{"compound": "model 2 of the a-SiO₂/a-InGaZnO₄ interface with a nearby oxygen vacancy", "system": "2.3 Å deep in a-InGaZnO₄, measured from interface 1", "method": "HISS", "remark": "one site in one model; one charge is only metastable; the glass itself may hold the carrier; the defect moves or rebonds away from this site; includes a wider rearrangement of the stack; an unsure charge correction; a lower structure may be missing; the same calculation in HSE06 missed its lab check", "+2/0 CTL referenced to the VBM of amorphous InGaZnO₄ [eV]": 3.95}